Calculated properties

compound & space group & case & functional & result \\
\hline
HfMoO$_{5}$ & #6 & - & GGA-PBEsol & shortest distance from O to its first shell of neighbours 1.765 Å; longest distance from O to its first shell of neighbours 2.144 Å \\
B2 ruthenium monosilicide & - & - & GGA-PBEsol & bulk modulus 276 GPa \\
CoGa2Te4 & P-42m & - & PET-OMat-S (machine-learned potential) & shear modulus (Hill average) 14.19 GPa; Young's modulus (Hill average) 36.96 GPa; elastic constant C11 42.64 GPa; elastic constant C12 25.91 GPa; elastic constant C13 25.15 GPa; elastic constant C33 42.89 GPa \\
AgLaNb$_{2}$O$_{7}$ & #119 & at 7.5 GPa & GGA-PBEsol & lattice constant a 3.839 Å; lattice constant c 20.22 Å; density 6.066 g/cm³; mean distance to the nearest neighbour 2.002 Å; shortest distance from O to its first shell of neighbours 1.784 Å; longest distance from O to its first shell of neighbours 2.205 Å \\